DFT results

Task: estimate the PET-OMat-S+D3(BJ) (machine-learned potential) result for rhombohedral AcRhH6 [R-3m, no. 166] (ε_biax = -3% in the (0001) plane, all other strains zero).
Answer: avg. in-plane stress (+ = tension) -6.102 GPa

Task: estimate the r2SCAN+rVV10 result for InSiTe3 [P-31m].
Answer: minimum optical phonon frequency ω_min at the Γ point (imaginary modes negative) 37.74 1/cm

Task: estimate the hybrid DFT (HSE06) result for cinnabar-phase CdTe (under uniaxial strain of +1% in the [1-100] direction, other dimensions fixed).
Answer: calculated bandgap 0.8 eV
In experiments on unstrained CdTe (F-43m), the band gap is 1.56 eV (bulk).

Q: What does r2SCAN+D3(BJ) give for ZrTiSe2Te2 [P3m1]?
A: The mass density is 5.797 g/cm3, the ⟨dNN⟩ is 2.688 Å, the lattice parameter a is 3.771 Å, the c-axis length is 12.85 Å and the mean bond length between the Zr site and its 6 nearest neighbours is 2.776 Å.

Q: What does hybrid DFT (HSE06) give for cubic AlScIrPt [F-43m, no. 216] (constrained to the MgScIrPt lattice)?
A: The D(E) averaged from about 0.2 eV below to about 0.2 eV above EF is 0.489 states/eV per atom and the average Fermi velocity is 6.132 10⁵ m/s.

Task: estimate the MGGAC result for Lu4S4TeSe [C2/m].
Answer: calculated bandgap 2.5 eV

Task: estimate the CAM-B3LYP result for tetragonal CdHg2BeTe4 [I-4, no. 82].
Answer: calculated lowest direct bandgap 3.463 eV

Task: estimate the DFT-PBEsol result for SrIn5 [P6/mmm].
Answer: D(E) averaged from about 0.2 eV below to about 0.2 eV above EF 0.485 states/eV per atom

Task: estimate the DFT-PBEsol result for cubic MgRuPtAl [F-43m, no. 216] (remark: without LO-TO splitting).
Answer: maximum zone-center phonon frequency (no LO-TO splitting) 348 1/cm

Q: What does DFT-PBEsol give for tetragonal Cu2MgSiTe4 [I-42m, no. 121]?
A: The hole effective mass (harmonic mean over directions) is 0.199 m₀, the Voigt–Reuss–Hill shear modulus is 20.96 GPa, the VRH-averaged elastic modulus E is 55.68 GPa, the elastic constant C11 is 72.97 GPa and the elastic constant C12 is 46.87 GPa.

Task: estimate the DFT (r2SCAN) result for monoclinic BaSrBi2S5 [Cm, no. 8] (+2.4% shear deformation between [100] and [010]).
Answer: E_strain 1.313 meV atom⁻¹ and τ_shear 0.594 GPa

Q: What does DFT-PBEsol give for tetragonal CsNaOsO4 [I-4, no. 82] (ε_biax = -1.5% in the (100) plane, all other strains zero)?
A: The E_strain is 1.260 meV atom⁻¹ and the avg. in-plane stress (+ = tension) is -0.610 GPa.